DFT results

- Y₂BiSbSe₆ in Pm, No. 6: r2SCAN average distance from the Se site to the atoms in its nearest-neighbour shell 2.925 Å